DFT results

| Formula | Space group | Case | Theory | Remark | Result |
|---|---|---|---|---|---|
| BaSn2Te3 (barium tin telluride) | P-3m1 | uniaxial strain ε = +2.4% along [0001] | DFT (PBEsol) | - | elastic strain energy 2.389 meV atom⁻¹; σ_uniaxial (tensile > 0) 0.967 GPa |
| ScPO4 | P6222 | - | TASK | - | average electron effective mass 4.13 m_e |
| Ti4O5 (titanium oxide) | I4/m | ε_biax = -2% in the (001) plane | GFN1-xTB (tight binding) | - | V/N 10.0 A^3/atom |
| Pt-Tl compound Pt2Tl3 | P-3m1 | - | HSE06 hybrid DFT | without LO-TO splitting | maximum zone-center phonon frequency (no LO-TO splitting) 147 1/cm |
| SrCaSn4O10 | P1 | - | rigid-ion Morse (force field) | without LO-TO splitting | maximum zone-center phonon frequency (no LO-TO splitting) 779 1/cm |
| HgZn5S5Se | P3m1 | - | revTPSS | - | onset of the high-absorption region (α ≥ 10/μm) 3.089 eV; reflectivity at 589 nm 22.36 %; real refractive index (589 nm) 2.781; extinction coefficient k at 589 nm 0.175; real refractive index (193 nm) 2.389; extinction coefficient k at 193 nm 1.800 |
| LiCa2AgCl6 (lithium calcium silver chloride) | R3 | ε_biax = +1% in the (0001) plane | rSCAN | - | hole effective mass (harmonic mean over directions) 3.597 m_e |
| Co-Pt compound CoPt4 | I4/mmm | ε_biax = -1.6% in the (001) plane | DFT (PBEsol) | doubtful | spin-orbit-induced magnetic anisotropy energy (positive for an easy axis) 0.438 meV atom⁻¹; MCA energy density (+ easy axis, − easy plane) 5.015 MJ/m³; elastic strain energy 8.746 meV atom⁻¹ |